First-principles data

DFT (r2SCAN) run on CrMoC (Ima2) finished: volumetric mass density = 8.507 g/cm3, mean NN distance = 2.205 Å, unit cell dimension a = 4.841 Å, lattice parameter b = 5.068 Å, c lattice constant = 5.090 Å, mean Cr–neighbor distance (4 nearest neighbors) = 2.219 Å
DFT (LDA) run on SrMg₂Rh(001) slab (Cmcm), 8.0 Å slab finished: WF = 3.58 eV
DFT (r2SCAN) run on ordered Sc₀.₇₅In₀.₂₅N (C2/c) finished: mean In–neighbor distance (6 nearest neighbors) = 2.324 Å
PBEsol+SOC run on CoCuInBi (Pmc2₁) finished: mean density of states in a window of roughly ±0.2 eV centred on E_F = 0.742 states/eV per atom